| crystal | system | method | remark | lg(k/s⁻¹) at 200 °C | lg(k/s⁻¹) at 300 °C | lg(k/s⁻¹) at 400 °C |
|---|---|---|---|---|---|---|
| F diffusion into the Si-terminated C54-TiSi₂(111) surface | axes a < b < c, the most weakly bound atom of an adsorbed layer of 4.4 F atoms/nm² (3 per cell), with the others left on the surface, from its most stable site on the surface to that up to 2.15 Å deep | BEEF-vdW + harmonic transition-state theory on rescaled rev-vdW-DF2 geometries and vibrations | not checked against measurements; the clean surface is partly reconstructed; metastable, as a structure with another adatom moved lies lower; a lower route may have been missed; the saddle leads to a state with another adatom moved | -21.0 | -15.3 | -11.2 |
| near-surface H diffusion into the Al-terminated Al₃Ta(110) slab | 1.4 H atoms/nm², from its most stable site on the surface to that up to 2.15 Å deep, no tunneling | RPBE + harmonic transition-state theory on rescaled rev-vdW-DF2 geometries and vibrations | not checked against measurements | 4.6 | 6.1 | 7.1 |
| inward diffusion of O at the Al-terminated γ-TiAl(110) surface | indices of the four-atom cell, the most weakly bound atom of an adsorbed layer of 4.4 O atoms/nm² (3 per cell), with the others left on the surface, from its most stable site on the surface to that up to 2.15 Å deep | RPBE + harmonic transition-state theory on rescaled rev-vdW-DF2 geometries and vibrations | not checked against measurements; the shallow and deep sites lie at nearly one depth | -3.7 | -0.8 | 1.2 |
| H in-diffusion at Mo(321) (stepped surface) | 1.8 H atoms/nm², from its most stable site on the surface to that up to 2.15 Å deep, no tunneling | rev-vdW-DF2 + harmonic transition-state theory | - | -2.7 | 0.0 | 1.9 |